HSE06 predicts that Rb₃Li₂GaMo₄O₁₆ (space group I4̄2d) has a calculated band-gap energy of 5.64 eV.
r2SCAN predicts that Ba₄Mg₃In (space group P4/mmm) has a ħω_p (intraband, unscreened) of 3.24 eV, a lowest unscreened intraband plasma energy over electric-field directions of 2.58 eV, a lowest plasmon frequency of 8.54 eV, a localized surface plasmon resonance quality factor −ε1/ε2 at 633 nm of 0.22, a solar absorptance of an opaque sample of 41 % and a visible light transmission (VLT) through a 10 nm film of 37 %.
r²SCAN+rVV10 gives Rb2TiSb2Se6 (space group C2/m) an energy offset between the first and second valence bands of 1.24 eV.
r2SCAN predicts that Ag₃Rh(PO₄)₂ (space group C2/m) has a P–O nearest-neighbor distance of 1.52 Å, a Rh–O nearest-neighbor distance of 2.04 Å and an Ag–O nearest-neighbor distance of 2.21 Å.
r²SCAN shifted to the HSE06 gap predicts that Na2PtS3 (space group C2/m) has a n(0) of 2.75, an electronic dielectric constant of 7.56, a n at 589 nm of 3.25, an optical anisotropy Δn in the long-wavelength limit of 0.319, a birefringence at 589 nm of 0.585 and a lowest photon energy with direct absorption coefficient α_dir ≥ 1 μm⁻¹ of 2.31 eV.
r2SCAN gives Li4ZrS4 (space group C2/m) a mean Bader effective charge QB of Li of 0.89 e, a mean Bader effective charge QB of Zr of 2.22 e and a mean Bader effective charge QB of S of -1.45 e.
r2SCAN gives Ti2FeIr (space group Fm-3m) a modulus of rigidity (G) of 85.1 GPa, a Young's modulus E of 222 GPa, a Poisson's ratio σ of 0.31, a theoretical density of 10 g/cm^3, an inverse volume compressibility of 192 GPa and a universal elastic anisotropy (AU) of 0.00.
r2SCAN gives Fe₃ZnSb₁₂ (space group R3̄) a formation enthalpy of 0.07 eV per atom.
r2SCAN gives ScZrRu (space group Cmcm) a ħω_p (intraband, unscreened) of 4.01 eV, a lowest unscreened intraband plasma energy over electric-field directions of 3.54 eV, a lowest plasmon frequency of 11.35 eV, a solar absorptance of an opaque sample of 43 %, a visible light transmission (VLT) through a 10 nm film of 20 % and a spectral width of the hyperbolic regime of 0.00 eV.
r2SCAN gives DyCd₂SbO₆ (space group R3) (remark: 4f levels left out) a calculated minimum direct band gap of 2.46 eV, a calculated SOC-corrected band gap of 2.45 eV and a calculated direct gap Eg,dir with spin-orbit coupling included of 2.45 eV.
r2SCAN predicts that TiV₂Pt₉ (space group P4/mmm) has a N(EF) with SOC of 0.65 per eV per atom and a cohesive energy including spin-orbit coupling of 5.66 eV per atom.
r2SCAN gives RbMnAtO6 (space group P312) a mean Bader effective charge QB of Rb of 0.91 e, a mean Bader effective charge QB of Mn of 1.98 e, a mean Bader effective charge QB of At of 3.23 e and a mean Bader effective charge QB of O of -1.02 e.
r²SCAN+rVV10 gives C4H4AgN3O2 (space group Pca21) a mean Bader atomic volume of silver of 21.1 Å^3, a mean Bader atomic volume of carbon of 7.3 Å^3, a mean Bader atomic volume of oxygen of 16.3 Å^3, a mean Bader atomic volume of nitrogen of 11.6 Å^3 and a mean Bader atomic volume of hydrogen of 5.6 Å^3.
HSE06 predicts that K₃NdAc₂Te₆ (space group C2/m) (remark: 4f levels left out) has a calculated band-gap energy of 2.28 eV.
r2SCAN predicts that Pt₂TaAl (space group P4/mmm) has a n(Pt 5d) per atom summed over filled states of 9.0, an occupied Pt 5d band centre relative to EF of -4.68 eV, a n(Ta 5d) per atom summed over filled states of 4.0, an occupied Ta 5d band centre relative to EF of -2.92 eV, a n(Al 3p) per atom summed over filled states of 2.3 and an occupied Al 3p band centre relative to EF of -5.52 eV.
r²SCAN+rVV10 predicts that C3H10CdNO7P (space group Cc) has a mean Bader atomic volume of nitrogen of 10.1 Å^3, a mean Bader atomic volume of hydrogen of 3.4 Å^3, a mean Bader atomic volume of cadmium of 14.9 Å^3, a mean Bader atomic volume of carbon of 7.6 Å^3, a mean Bader atomic volume of phosphorus of 3.3 Å^3 and a mean Bader atomic volume of oxygen of 16.2 Å^3.
r²SCAN+rVV10 shifted to the HSE06 gap gives Rb₃Hg₂Cl₇ (space group I4/mmm) a calculated optical absorption onset relative to Eg of 1.40 eV, a lowest photon energy with direct absorption coefficient α_dir ≥ 10 μm⁻¹ of 3.49 eV, a direct optical absorption coefficient α at λ = 589 nm of 0.00 per μm and a photovoltaic efficiency limit of a 0.5 μm film from direct optical transitions of 2.1 %.
r2SCAN predicts that PdCuSn (space group I4mm) has a Cu–Sn nearest-neighbor distance of 2.72 Å and a Pd–Sn nearest-neighbor distance of 2.73 Å.
r2SCAN gives ZnGaON (space group P3m1) a mean Bader atomic volume of zinc of 10.6 Å^3, a mean Bader atomic volume of gallium of 9.3 Å^3, a mean Bader atomic volume of oxygen of 13.0 Å^3 and a mean Bader atomic volume of nitrogen of 13.8 Å^3.
r2SCAN predicts that ScHfIr (space group Pnma) has an optical reflectivity R at 450 nm of 43 %, an optical reflectivity R at 550 nm of 47 %, an optical reflectivity R at 633 nm of 47 % and an optical reflectivity R at 650 nm of 47 %.
r2SCAN predicts that NaZnAsO₄·2H₂O (space group P1̄) has an electron effective mass me* (2° off the b-axis) of 0.41 m0, an effective electron mass at 4° to the a* axis of 0.46 m0 and an electron effective mass me* at 6° from c of 0.60 m0.
r2SCAN predicts that La₂CuZnAl₆ (space group P4mm) has a cell volume per atom of 19.9 Å³/atom.
r²SCAN+rVV10 predicts that Ba₂Ca₃Sb₄ (space group P2₁/c) has a cell volume per atom of 33.8 Å³/atom.
r2SCAN predicts that MgTi4Ru5 (space group P4/mmm) has an average interband ε₂ between 800 and 2500 nm of 16.
r2SCAN gives EuCd2 (space group Imma) a shortest Cd–Cd distance of 2.88 Å and a Eu–Cd nearest-neighbor distance of 3.40 Å.
HSE06 predicts that Cs₂KTl₃Br₆ (space group C2/m) has a calculated minimum direct band gap of 4.25 eV, a calculated SOC-corrected band gap of 3.87 eV and a calculated direct gap Eg,dir with spin-orbit coupling included of 3.97 eV.
r2SCAN predicts that Ti2TaGe (space group P4/mmm) has an optical reflectivity R at 450 nm of 51 %, an optical reflectivity R at 550 nm of 52 %, an optical reflectivity R at 633 nm of 54 % and an optical reflectivity R at 650 nm of 55 %.
HSE06 predicts that BaCu₂MnCl₈ (space group C2/m) has a calculated band-gap energy of 1.48 eV.
r²SCAN+rVV10 predicts that AlS (space group R3̄m) has an effective mass of electrons of 0.49 m0.
r²SCAN+rVV10 gives MgMnSe₂ (space group R3m) a cell volume per atom of 25.4 Å³/atom.
r2SCAN gives GaSnO(BO₃) (space group Pnma) an electron density-of-states effective mass of 5.6 m0, an effective density of states in the conduction band at 300 K of 3.3e+20 cm^-3, a gap to the next-higher conduction band of 0.00 eV, a hole effective mass mp* of 1.8 m0, a hole DOS mass mdh of 2.1 m0 and a 300 K effective density of valence-band states NV of 7.6e+19 cm^-3.
r2SCAN gives BaBiBS₄ (space group P2₁/m) a n(S 3p) per atom summed over filled states of 4.7 and an occupied S 3p band center relative to the valence band maximum of -2.17 eV.